Computed values

Q: What does scalar-relativistic r2SCAN give for an isolated pair of neutral I and Ir atoms (lowest electronic state found, positive if the Ir end is positive)?
A: The electric dipole moment at an internuclear distance of 0.4 Å is -1.18 D, the electric dipole moment at an internuclear distance of 0.45 Å is 1.34 D, the electric dipole moment at an internuclear distance of 0.5 Å is 1.11 D, the electric dipole moment at an internuclear distance of 0.6 Å is -2.92 D, the electric dipole moment at an internuclear distance of 0.7 Å is -4.19 D and the electric dipole moment at an internuclear distance of 0.8 Å is -4.46 D.

Q: What does PBE0-D3(BJ) give for gaseous Pt(PF3)4?
A: The dipole moment (magnitude) is 0.00 D, the highest occupied molecular orbital energy is -8.06 eV, the calculated energy gap between the HOMO and LUMO is 7.44 eV, the zero-point correction is 111.4 kJ mol⁻¹ and the absolute entropy at 298 K and standard pressure is 619 J/(mol K).

Task: estimate the ωB97M-V without VV10//ωB97X-D3(BJ) result for gaseous BF(OH2) (name: aquafluoroboron).
Answer: permanent electric dipole moment 1.49 D

Task: estimate the ωB97X-D3(BJ) result for gaseous Nb(C2H5)Cl4.
Answer: magnitude of the dipole moment 2.01 D

Task: estimate the scalar-relativistic r2SCAN result for the isolated neutral Si–Bi diatomic system (for the lowest state found, signed by the polarity of the bismuth end).
Answer: electric dipole moment at an internuclear distance of 0.6 Å 1.46 D, electric dipole moment at an internuclear distance of 0.7 Å -0.13 D, electric dipole moment at an internuclear distance of 0.8 Å 2.01 D, electric dipole moment at an internuclear distance of 0.9 Å 2.02 D, electric dipole moment at an internuclear distance of 1 Å 1.56 D and electric dipole moment at an internuclear distance of 1.1 Å 1.13 D

Task: estimate the ωB97M-V without VV10//ωB97X-D3(BJ) result for gaseous InMe2(OCH2CF3) (name: dimethyl(2,2,2-trifluoroethoxo)indium).
Answer: permanent electric dipole moment 2.94 D

Task: estimate the ωB97X-D3(BJ) result for gaseous RhH2Cl(PF3)2.
Answer: magnitude of the dipole moment 3.42 D

Q: What does PBE0-D3(BJ) give for gaseous ZrH(OMe)3?
A: The total dipole moment is 2.90 D, the highest occupied molecular orbital (HOMO) energy is -7.35 eV, the calculated HOMO/LUMO gap, ΔEH-L is 7.01 eV, the ZPE correction to the electronic energy is 341.6 kJ mol⁻¹, the S°_298 is 464 J/(mol K) and the harmonic wavenumber of the strongest infrared band is 1206 1/cm.

Task: estimate the PBE0-D3(BJ) result for gaseous NbCl4(OiPr).
Answer: total dipole moment 4.78 D, highest occupied molecular orbital (HOMO) energy -8.53 eV, calculated HOMO/LUMO gap, ΔEH-L 5.39 eV, ZPE correction to the electronic energy 272.8 kJ mol⁻¹, S°_298 489 J/(mol K) and harmonic wavenumber of the strongest infrared band 1047 1/cm

Task: estimate the ωB97M-V without VV10//ωB97X-D3(BJ) result for gaseous Se(CF3)Cl (name: chloro(trifluoromethyl)selenium).
Answer: permanent electric dipole moment 1.20 D

Q: What does ωB97X-D3(BJ) give for gaseous Pt(acac)I (acac: acetylacetonate)?
A: The magnitude of the dipole moment is 4.92 D.

Q: What does ωB97M-V without VV10//ωB97X-D3(BJ) give for gaseous PFBr2 (name: dibromofluorophosphine)?
A: The permanent electric dipole moment is 0.72 D and the static electronic polarizability (αxx + αyy + αzz)/3 is 10.6 Å³.

Q: What does PBE0-D3(BJ) give for gaseous SbMe2(SMe)?
A: The total dipole moment is 1.29 D, the highest occupied molecular orbital (HOMO) energy is -6.39 eV, the calculated HOMO/LUMO gap, ΔEH-L is 5.63 eV, the ZPE correction to the electronic energy is 292.3 kJ mol⁻¹, the S°_298 is 414 J/(mol K) and the harmonic wavenumber of the strongest infrared band is 3059 1/cm.

Task: estimate the ωB97M-V without VV10//ωB97X-D3(BJ) result for gaseous AlMe2(NMe3) (name: dimethyl(trimethylamine)aluminium).
Answer: permanent electric dipole moment 5.00 D

Task: estimate the scalar-relativistic r2SCAN result for the isolated neutral C–N diatomic system (for the lowest state found, signed by the polarity of the nitrogen end).
Answer: electric dipole moment at an internuclear distance of 0.05 Å 0.02 D, electric dipole moment at an internuclear distance of 0.07 Å 0.14 D, electric dipole moment at an internuclear distance of 0.1 Å 1.92 D, electric dipole moment at an internuclear distance of 0.125 Å 0.58 D, electric dipole moment at an internuclear distance of 0.15 Å 0.08 D and electric dipole moment at an internuclear distance of 0.2 Å -0.40 D

Q: What does ωB97M-V without VV10//ωB97X-D3(BJ) give for gaseous MoH(CO)5 (name: pentacarbonylhydridomolybdenum)?
A: The permanent electric dipole moment is 0.97 D.